Computed values

When NbC (niobium monocarbide) (P-6m2) is calculated with SCAN, the density of states within about 0.2 eV of the Fermi level is 0.808 states/eV per atom and the mean Fermi velocity is 3.697 10⁵ m/s.
When B27 titanium monosilicide (-0.8% (100) biaxial strain) is calculated with DFT-PBEsol, the density of states within about 0.2 eV of the Fermi level is 0.298 states/eV per atom, the energy relative to the unstrained cell is 1.779 meV/atom and the mean in-plane stress, positive in tension is -2.442 GPa.
When Co<sub>2</sub>SnZn (Fm-3m) (+2.4% (110) biaxial strain, out-of-plane dimension fixed) is calculated with DFT-HSE06, the density of states within about 0.2 eV of the Fermi level is 0.470 states/eV per atom, the spin polarisation near the Fermi level is -55.39 % and the largest spin moment on one atom is 1.863 μB.
We ran r2SCAN+SOC on Ga4PNSb2 (Amm2) and found that its density of states within about 0.2 eV of the Fermi level is 0.266 states/eV per atom.
We ran r2SCAN+SOC on Hf<sub>4</sub>RhZn (P4/mmm) (+2% (001) biaxial strain) and found that its density of states within about 0.2 eV of the Fermi level is 0.562 states/eV per atom, its energy relative to the unstrained cell is 9.149 meV/atom and its mean in-plane stress, positive in tension is 3.839 GPa.
When Ti2TaMo3 (Cmmm) is calculated with DFT (LDA), the density of states within about 0.2 eV of the Fermi level is 1.384 states/eV per atom.
We ran DFT-PBEsol on ScZrZn2 (Fm-3m) and found that its density of states within about 0.2 eV of the Fermi level is 0.926 states/eV per atom, its mean Fermi velocity is 2.550 10⁵ m/s, its shear modulus (Hill average) is 45.91 GPa, its Young's modulus (Hill average) is 119.4 GPa, its elastic constant C11 is 128.2 GPa and its elastic constant C12 is 85.40 GPa.
We ran LAK on Ga<sub>3</sub>PSb<sub>2</sub> (P3m1) (shear strain of +3% between the [0001] and [11-20] directions) and found that its density of states within about 0.2 eV of the Fermi level is 0.020 states/eV per atom.
We ran r2SCAN-L on AlZr<sub>4</sub> (I4/m) and found that its density of states within about 0.2 eV of the Fermi level is 1.272 states/eV per atom.
We ran DFT-r2SCAN on LuMnNO (P4/mmm) (remark: not the ground state) and found that its density of states within about 0.2 eV of the Fermi level is 0.106 states/eV per atom, its spin polarisation near the Fermi level is 30.80 % and its largest spin moment on one atom is 4.309 μB.
We ran DFT-HSE06 on WB2 (Pmmn) and found that its density of states within about 0.2 eV of the Fermi level is 0.127 states/eV per atom.
When Cu<sub>2</sub>Si (Cmcm) is calculated with vdW-DF-cx, the density of states within about 0.2 eV of the Fermi level is 0.200 states/eV per atom and the energy relative to the P-62m structure is -13.24 meV/atom.
We ran DFT-PBEsol on Al<sub>2</sub>IrPt (Fm-3m) and found that its density of states within about 0.2 eV of the Fermi level is 0.599 states/eV per atom, its mean Fermi velocity is 5.084 10⁵ m/s, its Drude plasma energy (mean over directions) is 6.460 eV and its resistivity times mean free path, ρλ (mean over directions) is 7.968 10⁻¹⁶ Ω m².
When W5Al (Cmmm) is calculated with DFT-r2SCAN (remark: doubtful: the average over energy may be far from the value at the Fermi level itself, and can even change the other way), the density of states within about 0.2 eV of the Fermi level is 0.764 states/eV per atom.
We ran TPSS on Rh2CdPb3 (Fmmm) and found that its density of states within about 0.2 eV of the Fermi level is 0.768 states/eV per atom.
We ran TM on CuLuPdSn (F-43m) and found that its density of states within about 0.2 eV of the Fermi level is 0.324 states/eV per atom and its mean Fermi velocity is 6.258 10⁵ m/s.